Calculated properties

Crystal  Space group  Method  Result
rhombohedral Co2BaAsPO8  R3  DFT-PBE  density 4.782 g/cm³; mean nearest-neighbour (NN) spacing 1.803 Å; unit-cell parameter a 4.903 Å; c 24.48 Å; mean nearest-neighbour (NN) distance of arsenic for a coordination number of 4 1.732 Å; mean nearest-neighbour (NN) distance of phosphorus for a coordination number of 4 1.561 Å
tetragonal W3MoSe12  P4  PBE+D3(BJ)  density 5.969 g/cm³; mean nearest-neighbour (NN) spacing 2.353 Å; unit-cell parameter a 6.196 Å; c 11.56 Å; mean nearest-neighbour (NN) distance of tungsten for a coordination number of 5 2.417 Å; mean nearest-neighbour (NN) distance of molybdenum for a coordination number of 5 2.420 Å
cubic IrCo3Ti4Sb4  P-43m  DFT-r2SCAN  density 8.321 g/cm³; mean nearest-neighbour (NN) spacing 2.555 Å; unit-cell parameter a 5.935 Å; mean nearest-neighbour (NN) distance of cobalt for a coordination number of 8 2.553 Å; mean nearest-neighbour (NN) distance of iridium for a coordination number of 8 2.623 Å
monoclinic Ga5InP3Sb2As  Pm  DFT-PBEsol  density 5.042 g/cm³; mean nearest-neighbour (NN) spacing 2.426 Å; unit-cell parameter a 7.073 Å; lattice constant b 4.079 Å; c 9.985 Å; lattice angle β of the conventional cell 90.10 degrees
monoclinic Bi4P4Te3S3  P2/m  DFT-PBEsol  density 6.909 g/cm³; mean nearest-neighbour (NN) spacing 2.559 Å; unit-cell parameter a 6.393 Å; lattice constant b 4.126 Å; c 13.43 Å; lattice angle β of the conventional cell 102.5 degrees
tetragonal SnBa6SiO10  I-42m  DFT-PBEsol  density 6.086 g/cm³; mean nearest-neighbour (NN) spacing 2.172 Å; unit-cell parameter a 7.230 Å; c 11.80 Å; mean nearest-neighbour (NN) distance of silicon for a coordination number of 4 1.661 Å; mean nearest-neighbour (NN) distance of tin for a coordination number of 4 1.937 Å
tetragonal GaScN2  P4/mmm  DFT-PBE  density 5.472 g/cm³; mean nearest-neighbour (NN) spacing 2.206 Å; mean nearest-neighbour (NN) distance of scandium for a coordination number of 6 2.212 Å; mean nearest-neighbour (NN) distance of gallium for a coordination number of 6 2.212 Å
MgCdCaO3  C2/m  DFT-r2SCAN  density 4.387 g/cm³; mean nearest-neighbour (NN) spacing 2.130 Å; unit-cell parameter a 11.41 Å; lattice constant b 3.755 Å; c 7.949 Å; lattice angle β of the conventional cell 91.40 degrees
Mg3Cd4  C2/m  DFT (LDA)  density 6.178 g/cm³; mean nearest-neighbour (NN) spacing 2.946 Å; unit-cell parameter a 9.573 Å; lattice constant b 3.204 Å; c 9.180 Å; lattice angle β of the conventional cell 93.95 degrees
cubic Hg3CdSe4  P-43m  DFT-PBE  density 6.991 g/cm³; mean nearest-neighbour (NN) spacing 2.700 Å; unit-cell parameter a 6.255 Å; mean nearest-neighbour (NN) distance of mercury for a coordination number of 4 2.714 Å
rhombohedral Y2SrB2O7  R32  DFT-PBEsol  density 3.061 g/cm³; mean nearest-neighbour (NN) spacing 1.640 Å; unit-cell parameter a 5.230 Å; c 27.42 Å; mean nearest-neighbour (NN) distance of yttrium for a coordination number of 4 2.139 Å
Sc3InGa2N6  C2  DFT-PBE  density 5.806 g/cm³; mean nearest-neighbour (NN) spacing 2.179 Å; unit-cell parameter a 5.539 Å; lattice constant b 9.426 Å; c 5.538 Å; lattice angle β of the conventional cell 110.6 degrees